Calculated properties

At the HSE06-D3(BJ)//r2SCAN+rVV10 level, the reaction Sr* + en(g) → Sr(en)* (en = ethylenediamine) at a top Sr atom (originally bonded to 7 F) on (111) facet of SrF₂ (1.29 nm² cell) (remark: not checked against measurements) shows a reaction energy of ligand uptake of -0.96 eV.
According to r2SCAN on PBEsol geometries, randomly placed Co atoms on Cu sites in Cu (space group Fm-3m) (12.0 per 100 lattice sites, begun with parallel moments) (remark: from only two cells; this functional tends to overestimate metals' moments) has a density of states at the Fermi level of 0.37 states/(eV atom).
According to binary-encounter-Bethe (BEB) theory on G0W0 levels//ωB97X-D3(BJ), gaseous HfCl3(NH3) (name: amminetrichlorohafnium) (remark: not checked against measurements) has a total ionisation cross section σ_ion for 8 eV electrons of 0.227 Å², a total ionisation cross section σ_ion for 10 eV electrons of 0.579 Å², a total ionisation cross section σ_ion for 12 eV electrons of 1.06 Å², a total ionisation cross section σ_ion for 15 eV electrons of 3.93 Å², a total ionisation cross section σ_ion for 20 eV electrons of 8.34 Å² and a total ionisation cross section σ_ion for 30 eV electrons of 14.0 Å².
At the r2SCAN+rVV10 level, a neutral Zn atom on Ga's site in bare GaAs (110) slab subjected to −3.0% in-plane strain (1.27 nm² cell) shows an avg. Zn-host bond length (top atomic layer) of 2.39 Å, a ⟨d(Zn–host)⟩ for Zn in atomic layer 2 of 2.45 Å, a ⟨d(Zn–host)⟩ for Zn in atomic layer 3 of 2.40 Å, a mean host–Zn bond length, layer 4 of 2.40 Å and an average Zn–host bond length for Zn in the sixth atomic layer of 2.39 Å.